Calculated properties

Q: What does PBE give for YOsCl (yttrium osmium chloride) (space group P4/nmm)?
A: The density is 7.35 g/cm³, the energy above competing phases is 316 meV/atom, the cohesive energy is 5.58 eV/atom and the states at Fermi level is 1.01 per eV per atom.

Task: estimate the r²SCAN+rVV10 result for Rb2PaF7 (rubidium protactinium fluoride) (space group C2/c).
Answer: density 5.50 g/cm³ and cohesive energy 5.27 eV/atom

Q: What does LAK give for RbZn4P3 (rubidium zinc phosphide) (space group P4/mmm)?
A: The magnetic moment is 0.00 μB/atom.

Q: What does HSE06 give for Li2CaTiO4 (lithium calcium titanium oxide) (space group I-42m)?
A: The magnetic moment is 0.00 μB/atom.

Q: What does r²SCAN+rVV10 give for diamminenickel(II) iodide (space group Imm2)?
A: The density is 3.39 g/cm³ and the cohesive energy is 3.24 eV/atom.

Task: estimate the r²SCAN+U result for KAgNi2F6 (space group Fm-3m).
Answer: density 5.00 g/cm³ and energy above competing phases 15 meV/atom

Task: estimate the r²SCAN+U result for Cr3V2O10 (space group P1).
Answer: magnetic moment 0.53 μB/atom

Q: What does r²SCAN+U give for Ni2Fe2O5 (space group C2/m)?
A: The volume is 10.2 Å³/atom.